Calculated properties

Calculations on a Cu3AsSe3S(110) slab in Cm (Se-terminated, with Cu beneath) with r²SCAN yield a work function of 5.51 eV.
With r²SCAN, we obtain for a HfTaFe4(100) slab in F-43m (Hf-terminated, with 2 Fe beneath) a work function of 3.36 eV.
Calculations on the (111) surface of NbO in Pm-3m (ending in half a plane of O over Nb) with r²SCAN yield a work function of 4.30 eV.
With r²SCAN, we obtain for a Sc3Ni2Zn3(10-10) slab in P-62m (Zn-terminated, with Ni beneath) a work function of 4.14 eV.
With r²SCAN, we obtain for the (101) surface of LaPd2O4 in I41/a (ending in O over O and 3 Pd) a work function of 5.81 eV.
Calculations on a Dy3Cu4Sn4(100) slab in Immm (Dy3Cu4Sn4-terminated, with Dy3Cu4Sn4 beneath) with r²SCAN yield a work function of 4.07 eV.
With r²SCAN, we obtain for the (130) surface of Ti4NiC2 in Cmcm (ending in TiNi over 2 Ti) a work function of 4.10 eV.
With r²SCAN, we obtain for a HfCuSiAs(101) slab in P4/nmm (As-terminated, with CuSi beneath) a work function of 4.98 eV.
With r²SCAN, we obtain for the (101) surface of PrRuSn in Pnma (ending in Pr over Sn, Pr and Ru) a work function of 2.98 eV.
Calculations on a Cu2CdGeTe2Se2(010) slab in Fmm2 (CdGeSe2-terminated, with Te beneath) with r2SCAN+rVV10 yield a work function of 5.20 eV.
With r²SCAN, we obtain for a cubic Laves phase uranium dialuminide(100) slab (U-terminated, with 2 Al beneath) a work function of 3.11 eV.
With r²SCAN, we obtain for a WMo2Al(100) slab in Ama2 (terminated by half a layer of Mo, with WMoAl beneath) a work function of 4.34 eV.